DFT results

r2SCAN gives Pd3Sr4LiH12 (space group P4/mmm) an E_form of -0.57 eV per atom.
r2SCAN predicts that Ga2Zn3Se6 (space group R3) has an E_form of -0.78 eV per atom.
r2SCAN gives Cu3Be4As (space group Im-3m) an E_form of 0.11 eV per atom.
r2SCAN+rVV10 gives AcPbTlCl6 (space group Imm2) an E_form of -2.03 eV per atom.
r2SCAN+rVV10 predicts that Sn4AgAs4P (space group R-3m) has an E_form of -0.01 eV per atom.
r2SCAN gives Cu2HoLiCl6 (space group Pmn2_1) an E_form of -1.67 eV per atom.
r2SCAN gives BiPbCsS3 (space group P3m1) an E_form of -0.82 eV per atom.
r2SCAN predicts that Al2ZnIrRh2 (space group P-3m1) has an E_form of -0.93 eV per atom.